Calculated properties

When an Al-on-Mg substitution (Al(Mg)) in antiperovskite Mg₃BiN (at the chemical potential limit most favorable to the defect) is calculated with r2SCAN with HSE06 band edges, the formation energy at the VBM for charge state +1 is 1.18 eV and the formation energy at the VBM for charge state 0 is 2.44 eV.